First-principles data

Calculations on LaH2 (lanthanum dihydride) (P42/mnm) with PBE+D4 yield an electronic DOS in a window of about ±0.2 eV centered on the Fermi energy of 0.470 states/eV per atom and a total energy relative to the CaF₂-type structure of 254.5 meV/atom. Calculations on the Ca-Pb-Sn compound Ca2Pb3Sn3 (P-4m2) (+1.5% biaxial strain in the (001) plane) with PBEsol (remark: doubtful) yield an electronic DOS in a window of about ±0.2 eV centered on the Fermi energy of 0.440 states/eV per atom.